formula	symmetry	method	result
HfNbMn$_{2}$	P4/mmm	GGA-PBEsol	reflectance at 589 nm 61.35 %; refractive index at 193 nm 1.099
SrCuSi$_{2}$	Cmcm	r2SCAN meta-GGA	volume 19.2 Å³ per atom